formula & symmetry & case & functional & lowest zone-center optical phonon frequency (negative if imaginary) [cm-1] \\
\hline
NbRuMo & P3m1, trigonal & - & SevenNet-l3i5 (machine-learned potential) & 65.59 \\
Li3PTeSe3 & Cm, monoclinic & - & r2SCAN meta-GGA & 47.48 \\
LaSc2InN4 & I4/mmm, tetragonal & - & PET-OMAD-S (machine-learned potential) & -259.3 \\
FePtAl2 & P4/mmm, tetragonal & - & HSE06 hybrid DFT & 141.4 \\
Nb5Fe & Cmmm, orthorhombic & at the lattice parameters of V5Fe & HSE06 hybrid DFT & 223.3 \\
Cd3HgZn2Te6 & P3m1, trigonal & 0.5 GPa & PET-OMat-S (machine-learned potential) & 17.15 \\
Hf3TaRh2 & P4/mmm, tetragonal & - & PET-MAD-S 1.6 (machine-learned potential) & 61.16 \\
Ga2NP & R3m & +3% biaxial strain in the (0001) plane, other dimensions held & r2SCAN meta-GGA & 73.45 \\